{"formula": "NbOI2-structured monolayer NbOBr2", "case": "at -2% strain along the halogen-bridged axis with the other axis held, uniform polarization reversal at fixed lattice, s is the path length over all atoms", "xc": "r²SCAN+rVV10", "remark": "not checked against measurements", "energy relative to the start at s = 0.04 Å [meV per 8-atom cell]": 3.3, "energy relative to the start at s = 0.09 Å [meV per 8-atom cell]": 11.2, "energy relative to the start at s = 0.14 Å [meV per 8-atom cell]": 17.5, "energy relative to the start at s = 0.2 Å [meV per 8-atom cell]": 11.5, "energy relative to the start at s = 0.25 Å [meV per 8-atom cell]": 8.5}